Calculated properties

Formula	System	Method	Remark	Activation energy for molecular desorption from the Arrhenius equation at 250 °C [eV]	log10(A_des / s⁻¹) for molecular desorption at 250 °C	log10 of the rate coefficient for molecular desorption in s⁻¹ at 150 °C	log10 of the rate coefficient for molecular desorption in s⁻¹ at 250 °C	log10 of the rate coefficient for molecular desorption in s⁻¹ at 350 °C	log10 of the rate coefficient for molecular desorption in s⁻¹ at 450 °C
methylated amorphous SiO2 (a model of SiOCH), with 2.8 Si-CH3 and 1.4 OH per nm²	(tert-butyl)phosphine adsorbed, 1.45 nm² cell	transition-state theory on r²SCAN+rVV10	not checked against measurements; one patch of a glass that a learned potential made; the slab may have a lower form	0.54	16.6	10.2	11.4	12.2	12.8